DFT results

Compound, Case, Functional, Remark, "Binding energy of the Rh 3d5/2 photoemission line (zero at the Fermi level, calibrated using one measured line) [eV]", Rh 3d5/2 BE shift from the substrate signal [eV]
pristine Rh(111), "surface Rh atom (bonded to 9 Rh, and to 2 C and Ru of the adsorbate; 0.3 Å above the adsorbate-free surface's top heavy atom) beside intact adsorbed Ru(EtCp)2, θ = 1.01 nm⁻²", RPBE ΔSCF on r2SCAN+rVV10 geometries, "its lab check passed, but had no case like this; partly dissociated, with a bond stretched by over 18%", 307.06, -0.16